First-principles data

- In2Ga2Te3S3 (space group Cm): HSEsol median energy of optical excitations 4.886 eV
- monoclinic MoW3S4Se4 (space group Pm): HSE06+D3 median energy of optical excitations 5.323 eV, ΔH_mix relative to WSSe (Pnnm) and MoSSe (Pnnm) -1.494 meV/atom
- triclinic Au4SiGeO6 (space group P1): GW (G₀W₀@PBEsol) median energy of optical excitations 7.343 eV
- ZrTiSi2O8 (space group I-4m2): MN15-L median energy of optical excitations 9.001 eV
- monoclinic Sn2Ge2STe3 (space group Cm): hybrid DFT (HSE06) (remark: doubtful: the result may have an error that comes from the set-up or the analysis) median energy of optical excitations 1.719 eV
- monoclinic Se2O (space group C2): M06-2X median energy of optical excitations 7.459 eV
- rhombohedral Mg8N4HF3 (space group R-3m): hybrid DFT (HSE06) median energy of optical excitations 9.019 eV
- 2H-SiC (space group P63mc), Sn substituting for Si, 1 in 24: DFT-PBEsol median energy of optical excitations 6.968 eV
- MgSnGeO3 (space group Cm): r2SCAN-L median energy of optical excitations 5.242 eV
- tetragonal Ag3PSe4 (space group I-42m): hybrid DFT (HSE06) median energy of optical excitations 5.265 eV
- orthorhombic Ba2Y2AgAuTe6 (space group Amm2): hybrid DFT (HSE06) median energy of optical excitations 4.615 eV
- triclinic K3NaH4S4 (space group P1): DFT-PBEsol median energy of optical excitations 7.697 eV, ΔH_mix relative to KHS (Pmc21) and NaHS (Pmc21) 4.716 meV/atom
- tetragonal FeAl3 (space group P42/mnm): r2SCAN-L median energy of optical excitations 2.802 eV
- triclinic Ag4B4TeSSe6 (space group P1): hybrid DFT (HSE06) median energy of optical excitations 5.641 eV
- monoclinic Mg2AlGa3Ge2N8 (space group Cm): DFT-PBEsol median energy of optical excitations 6.958 eV, ΔH_mix relative to MgGa2GeN4 (Amm2) and MgAl2GeN4 (Amm2) 0.991 meV/atom
- c-BP: QSGW median energy of optical excitations 6.963 eV
- rhombohedral Y3ScO6 (space group R-3): OFR2 median energy of optical excitations 8.530 eV
- tetragonal CdSe (space group P42/mnm): revTPSS median energy of optical excitations 4.704 eV
- rhombohedral Tl3WO3F3 (space group R3): DFT-PBEsol median energy of optical excitations 6.235 eV
- triclinic NaTeAsO5 (space group P-1): DFT (r2SCAN) median energy of optical excitations 8.134 eV
- CuCd2InS4 (space group Fmm2): DFT-PBEsol median energy of optical excitations 4.232 eV
- triclinic Ru2OsP12 (space group P1): MGGAC median energy of optical excitations 4.999 eV
- tetragonal Mg2AgGaS4 (space group I-42m): DFT-PBEsol median energy of optical excitations 6.214 eV
- ZrAuIn (space group F-43m): hybrid DFT (HSE06) median energy of optical excitations 2.519 eV